Simulation summary

At the DD-RSH-CAM level, C on Zn's site in ZnTe [F-43m] shows a nearest-neighbour C–Te distance, charge state +2 of 2.24 Å, a displacement of C from the lattice site in charge state +2 of 0.03 Å, a nearest-neighbour C–Te distance, charge state +1 of 2.30 Å, a displacement of C from the lattice site in charge state +1 of 0.02 Å, a nearest-neighbour C–Te distance, charge state 0 of 2.36 Å and a displacement of C from the lattice site in charge state 0 of 0.08 Å.
At the r2SCAN+rVV10 level, C_{i} in tellurantimony (Sb2Te3) shows a nearest-neighbour C–Te distance, charge state -2 of 2.12 Å.